Calculated properties

With r2SCAN, we obtain for ordered Ba0.5Sr0.5C2 (space group P-1, triclinic) a mean distance from Sr to its 8 nearest neighbours of 2.905 Å.
Calculations on ordered Sr0.5Ca0.5SnO3 (space group Amm2, orthorhombic) with HSE06 yield a mean distance from Sr to its 8 nearest neighbours of 2.578 Å.
With r2SCAN, we obtain for BaSr2SiO5 (space group Fmmm) a mean distance from Sr to its 8 nearest neighbours of 2.792 Å.
Calculations on Ba2SrCu3O6 (space group C2/m, monoclinic) with r2SCAN yield a mean distance from Sr to its 8 nearest neighbours of 2.658 Å and a mean distance from Ba to its 8 nearest neighbours of 2.736 Å.
With r2SCAN, we obtain for SrBiF5 (space group C2/c, monoclinic) a mean distance from Sr to its 8 nearest neighbours of 2.584 Å.